isolated neutral Be–As atom pair, lowest electronic state obtained, classical binary collision, repulsive part of the potential only, energy in the centre-of-mass frame
functional: scalar-relativistic Hartree-Fock
remark: not checked against measurements
momentum-transport cross section for collisions at 100 eV: 2.01 Å²
momentum-transport cross section for collisions at 300 eV: 1.04 Å²
momentum-transport cross section for collisions at 1000 eV: 0.442 Å²
momentum-transport cross section for collisions at 3000 eV: 0.169 Å²

gaseous SiMe3(NH2), name: aminotrimethylsilane
functional: binary-encounter-Bethe (BEB) theory on Hartree-Fock orbitals with an ωB97M-V threshold
remark: not checked against measurements
electron-impact TICS at 70 eV: 14.5 Å²
electron-impact TICS at 100 eV: 14.1 Å²
electron-impact TICS at 200 eV: 11.0 Å²
electron-impact TICS at 500 eV: 6.40 Å²
electron-impact TICS at 1000 eV: 3.86 Å²

β-Si3N4(0001) with 6.0 Cl and 6.0 NH per nm², surface N atom (bonded to 3 Si; 1.7 Å below the surface's top heavy atom; one of 3 alike)
functional: r2SCAN on r2SCAN+rVV10 geometries
N Bader charge (ground state): -2.31 e
Bader atomic charge q(N) in the core-hole final state, hole charge counted: -1.73 e

*CH3CHCHC → *CH2CHCHC + *H over Ru(0001)
functional: RPBE//rev-vdW-DF2
activation energy from the adsorbed reactant: 0.48 eV